Calculated properties

## isolated Ru adatom on Ag(111) under 3% biaxial tensile strain
r2SCAN+rVV10 results
distance to the nearest Ag atom (at the easiest hop's saddle): 2.62 Å
height above the clean surface's outermost atom (at the easiest hop's saddle): 1.89 Å
Bader charge (at the easiest hop's saddle): 0.14 e
magnitude of its Hirshfeld spin moment (at the easiest hop's saddle): 2.81 μB

## 4H-SiC, Be_C defect, 4H polytype, charge +3, spin 1/2, on the quasi-cubic site of C, about C1 symmetry, nucleus: C with 4 Si at 1.84 to 1.90 Å, 3.64 Å from the atom with the most spin
hybrid DFT (HSE06) results
isotropic ¹³C hyperfine coupling a: 15.1 MHz
axial ¹³C hyperfine coupling b (A∥ = a + 2b): 2.66 MHz
net spin on the atom (in its Voronoi cell): 0.026 electrons
net s spin on the atom (in its PAW sphere): 0.002 electrons
net p spin on the atom (in its PAW sphere): 0.013 electrons

## Ru(0001) with one hcp-bound O atom per four top-layer Ru atoms (2×2 periodicity), S atom (bonded to 4 F, and to 2 Ru of the surface) of intact adsorbed SF4, 0.99 nm⁻² coverage
r2SCAN+rVV10 results
remark: at best metastable, as a reacted form is lower; a bond of the surface opens
shortest bond length S-F: 1.61 Å
longest bond length S-F: 1.84 Å
bond length S-Ru (to the surface): 2.35 Å
height above the adsorbate-free surface's top heavy atom: 0.8 Å

## CH3CHCH* → CH2CHCH* + H*, Al/Cu-terminated η2-CuAl(001), axes b < c < a
harmonic transition-state theory on optB88-vdW//rev-vdW-DF2 results
remark: the same calculation in rev-vdW-DF2 missed its lab check on barriers
log10 of the forward rate constant in s⁻¹ (200 °C): 2.2
log10 of the forward rate constant in s⁻¹ (300 °C): 3.9
log10 of the forward rate constant in s⁻¹ (400 °C): 5.2
log10 of the backward rate constant in s⁻¹ (300 °C, per site at unit coverages): 2.3

## gaseous ZrCl4(CO), name: carbonyltetrachlorozirconium
binary-encounter-Bethe (BEB) theory on G0W0 levels//ωB97X-D3(BJ) results
remark: not checked against measurements
peak total electron-impact ionization cross section: 20.3 Å²
electron energy at the peak of the ionization cross section: 72 eV

## aqueous-phase Si-C oxidation of SiF3-CH2SiH3 (cluster model of either SiC or SiCO) by H2O2 with F⁻ ion, +3 explicit H2O, [preassociated etchant] = 1 M, stepwise oxidation
ωB97M-V/C-PCM//B3LYP-D4 results
remark: this method missed its lab check; the change with temperature is unreliable; probably too high, as this functional overestimates saddles with a long O-O bond
log10 of the Eyring rate per bond in s⁻¹ (80 °C, 1 mol/L of preassociated etchant): -4.3

## OH-terminated SiO2(101) (α-cristobalite, single silanols, 4.9 OH nm⁻²), etch step (*O)SiF2(CH3) + HCl(g) → *OH + SiClF2(CH3)(g) (HCl breaking the last Si-O back bond), A_cell = 1.63 nm²
r2SCAN+rVV10 results
highest occupied level of the slab (before the step, relative to vacuum): -8.14 eV
lowest unoccupied level of the slab (before the step, relative to vacuum): -1.44 eV
highest occupied level of the slab (after the step, with any gaseous product gone, relative to vacuum): -8.31 eV
lowest unoccupied level of the slab (after the step, with any gaseous product gone, relative to vacuum): -1.60 eV

## wurtzite GaN in P63mc, Al on Ga's site next to Zn on Ga's site, charge 0, spin 1/2, about C1 symmetry, nucleus: Ga with 4 N at 1.95 Å, 5.04 Å from the atom with the most spin
PBEsol on HSE06 geometries results
remark: the sign means little, as η is near 1
quadrupole coupling eQVzz/h of ⁶⁹Ga: 1.65 MHz